NiLa2Sb (#62) by r²SCAN => formation energy per atom -0.91 eV per atom
ZnRb2P2Se6 (#2), antimony-on-selenium substitution (Sb_Se) (site 5 of 6), substituted fraction x = 1/24 by GGA-PBEsol => calculated largest energy gap near the Fermi level 0.677 eV, calculated energy gap between occupied and unoccupied states 0.433 eV
TiZrMg2(110) surface (#99), film 10.5 angstroms in thickness by EAM (force field) => specific surface energy 1.02 J/m^2
Ni3Sc2Y, (110) film, roughly 9 Å in thickness, outermost Sc sites occupied by Ti by HSE06 => work function Φ 3.36 eV
δ-Pd2Al3 (P-3m1), (10-10) surface, 7.3 Å film by GGA-PBEsol => work function Φ 4.58 eV
Co4Ca2Ge3P (#99), neutral germanium on the phosphorus site (Ge_P), simulation box of 40 atoms by vdW-DF-C09 => electronic density of states near the Fermi level (within about 0.4 eV) 0.631 states/eV per atom, spin polarisation near the Fermi level 2.20 %, total spin moment per cell 0.836 μ_B, largest on-site spin moment 0.108 μ_B
K2BaCuN6O12 (Fmmm) by N12 => largest on-site spin moment 0.437 μ_B
In2Al2AsSb3 (#5) by HSE06 (remark: doubtful: it includes the strain energy of another functional's geometry) => mixing enthalpy with respect to I-42m In4AsSb3 and I-42m Al4AsSb3 0.644 meV/atom